[GGA-PBEsol] ScPt2Zn3 in P6/mmm: lowest optical phonon at the zone centre (negative if imaginary) = 32.12 cm⁻¹
[PET-MAD-S 1.6 (machine-learned potential)] Mg2ZnAs2 in P3m1: mean lattice thermal conductivity at 300 K = 1.765 W/(m K), lattice thermal conductivity across the c axis at 300 K = 2.077 W/(m K), lattice thermal conductivity along the c axis at 300 K = 1.143 W/(m K), mean lattice thermal conductivity at 300 K with a single isotope of each element = 1.783 W/(m K)
[HSE06+D3(BJ)] ordered Hf0.25Zr0.75S2 in Pm: hole mass (harmonic mean over directions) = 0.652 m_e, shear modulus (Hill average) = 26.76 GPa, Young's modulus (Hill average) = 67.22 GPa, highest zone-centre vibration of the computed cell = 370.1 cm⁻¹, energy of mixing from HfS2 and ZrS2 in the R-3m structure = 0.393 meV/atom, Poisson's ratio (Hill average) = 0.256
[MS2] AlRuPdIn in F-43m: density of states within about 0.2 eV of the Fermi level = 0.416 states/eV per atom, mean Fermi velocity = 4.628 10⁵ m/s
[r²SCAN] Sc8Se7S5 in C2: bulk modulus = 56 GPa
[GGA-PBEsol] Li2ZnBrCl3 in Cm: volume = 23.5 Å³/atom
[TM] MgAuP in P4/nmm: density of states within about 0.2 eV of the Fermi level = 0.085 states/eV per atom
[BLYP] GaBNP in P3m1, (0001) biaxial strain, ε = -3.6%: mean electron mass = 0.23 m_e
[r²SCAN] Ni4PdPt3 in I4/mmm: net moment = 0.63 μB/atom
[PET-OMAD-S (machine-learned potential)] TiFeTe in F-43m: volume = 16.5 Å³/atom
[PBEsol+D3(BJ)] NaAgS in P63/mmc (remark: doubtful: it relaxed to a cell whose proportions differ from the given one's by over 8%): lowest optical phonon at the zone centre (negative if imaginary) = -69.55 cm⁻¹
[HSE] BaCuZn2 in R3m (remark: without LO-TO splitting): top optical phonon = 184 cm-1